[mBEEF] BiAg4Sb (space group F-43m, cubic), neutral Ag on the Sb site (Ag_Sb), 48-atom simulation cell, with respect to the elemental phases (remark: doubtful: it includes the strain energy of another functional's geometry): formation energy = -0.38 eV
[MS-B86bl] AsNbO4 (space group P-1): mean electron effective mass = 2.17 electron masses
[r²SCAN] Mg2Co4As3P (space group Amm2) (remark: doubtful): formation energy = -0.31 eV per atom
[r²SCAN] Ti3TaAl4 (space group C2/m), neutral H interstitial, 32-atom cell: density of states within about 0.4 eV of the Fermi level = 0.641 states/eV per atom